Simulation summary

When NiRhW2 [Pmm2, No. 25] is calculated with r2SCAN, the average QTAIM atomic volume of W is 14.3 Å3, the average QTAIM atomic volume of Ni is 11.8 Å3 and the average QTAIM atomic volume of Rh is 15.1 Å3.